{"formula": "Sc5As4Te", "sg": "Immm", "xc": "r2SCAN", "Sc-projected ⟨ω_ph⟩ [1/cm]": 194, "As-projected ⟨ω_ph⟩ [1/cm]": 166, "Te-projected ⟨ω_ph⟩ [1/cm]": 124}
{"formula": "thomsenolite (NaCaAlF6·H2O)", "xc": "r2SCAN", "Na-projected ⟨ω_ph⟩ [1/cm]": 175, "Ca-projected ⟨ω_ph⟩ [1/cm]": 227, "Al-projected ⟨ω_ph⟩ [1/cm]": 460, "O-projected ⟨ω_ph⟩ [1/cm]": 429, "H-projected ⟨ω_ph⟩ [1/cm]": 1709, "F-projected ⟨ω_ph⟩ [1/cm]": 307}
{"formula": "Zr-Sn compound Zr5Sn3", "sg": "No. 193", "xc": "r2SCAN", "Zr-projected ⟨ω_ph⟩ [1/cm]": 154, "Sn-projected ⟨ω_ph⟩ [1/cm]": 141}
{"formula": "Cs2NaAu3(CN)6", "sg": "No. 194", "xc": "r2SCAN", "Cs-projected ⟨ω_ph⟩ [1/cm]": 50, "Na-projected ⟨ω_ph⟩ [1/cm]": 184, "Au-projected ⟨ω_ph⟩ [1/cm]": 71, "C-projected ⟨ω_ph⟩ [1/cm]": 698, "N-projected ⟨ω_ph⟩ [1/cm]": 518}
{"formula": "BiGaO3", "sg": "Pmc21", "xc": "r2SCAN", "Bi-projected ⟨ω_ph⟩ [1/cm]": 104, "Ga-projected ⟨ω_ph⟩ [1/cm]": 237, "O-projected ⟨ω_ph⟩ [1/cm]": 416}
{"formula": "TlNbB2O6", "sg": "Pna21", "xc": "r2SCAN", "Tl-projected ⟨ω_ph⟩ [1/cm]": 38, "Nb-projected ⟨ω_ph⟩ [1/cm]": 267, "B-projected ⟨ω_ph⟩ [1/cm]": 899, "O-projected ⟨ω_ph⟩ [1/cm]": 488}
{"formula": "platinum tin selenide (Pt2SnSe6)", "sg": "No. 12", "xc": "r2SCAN+rVV10", "Pt-projected ⟨ω_ph⟩ [1/cm]": 148, "Sn-projected ⟨ω_ph⟩ [1/cm]": 137, "Se-projected ⟨ω_ph⟩ [1/cm]": 167}
{"formula": "AgSbF6", "sg": "No. 148", "xc": "r2SCAN", "Ag-projected ⟨ω_ph⟩ [1/cm]": 77, "Sb-projected ⟨ω_ph⟩ [1/cm]": 240, "F-projected ⟨ω_ph⟩ [1/cm]": 304}
{"formula": "NiInGaF6", "sg": "P312", "xc": "r2SCAN+U", "Ni-projected ⟨ω_ph⟩ [1/cm]": 230, "In-projected ⟨ω_ph⟩ [1/cm]": 52, "Ga-projected ⟨ω_ph⟩ [1/cm]": 251, "F-projected ⟨ω_ph⟩ [1/cm]": 299}
{"formula": "barium yttrium silver selenide (BaYAgSe3)", "sg": "No. 63", "xc": "r2SCAN+rVV10", "Ag-projected ⟨ω_ph⟩ [1/cm]": 93, "Ba-projected ⟨ω_ph⟩ [1/cm]": 80, "Y-projected ⟨ω_ph⟩ [1/cm]": 132, "Se-projected ⟨ω_ph⟩ [1/cm]": 135}
{"formula": "MnNbO4", "sg": "C2/m", "xc": "r2SCAN+U", "Mn-projected ⟨ω_ph⟩ [1/cm]": 272, "Nb-projected ⟨ω_ph⟩ [1/cm]": 264, "O-projected ⟨ω_ph⟩ [1/cm]": 431}
{"formula": "Y2MgGeO6", "sg": "R-3", "xc": "r2SCAN", "Y-projected ⟨ω_ph⟩ [1/cm]": 162, "Mg-projected ⟨ω_ph⟩ [1/cm]": 374, "Ge-projected ⟨ω_ph⟩ [1/cm]": 298, "O-projected ⟨ω_ph⟩ [1/cm]": 442}
{"formula": "CuCo4GaS8", "sg": "F-43m", "xc": "r2SCAN", "Cu-projected ⟨ω_ph⟩ [1/cm]": 138, "Co-projected ⟨ω_ph⟩ [1/cm]": 261, "Ga-projected ⟨ω_ph⟩ [1/cm]": 186, "S-projected ⟨ω_ph⟩ [1/cm]": 311}
{"formula": "bismuth titanium niobium oxide (BiTiNbO6)", "sg": "No. 1", "xc": "r2SCAN", "Bi-projected ⟨ω_ph⟩ [1/cm]": 92, "Ti-projected ⟨ω_ph⟩ [1/cm]": 318, "Nb-projected ⟨ω_ph⟩ [1/cm]": 257, "O-projected ⟨ω_ph⟩ [1/cm]": 411}
{"formula": "MnSbSe2Br", "sg": "No. 62", "xc": "r2SCAN+rVV10", "Mn-projected ⟨ω_ph⟩ [1/cm]": 134, "Sb-projected ⟨ω_ph⟩ [1/cm]": 104, "Se-projected ⟨ω_ph⟩ [1/cm]": 137, "Br-projected ⟨ω_ph⟩ [1/cm]": 100}
{"formula": "yttrium manganese indium sulfide (Y3MnInS7)", "sg": "No. 173", "xc": "r2SCAN", "Y-projected ⟨ω_ph⟩ [1/cm]": 129, "Mn-projected ⟨ω_ph⟩ [1/cm]": 143, "In-projected ⟨ω_ph⟩ [1/cm]": 132, "S-projected ⟨ω_ph⟩ [1/cm]": 233}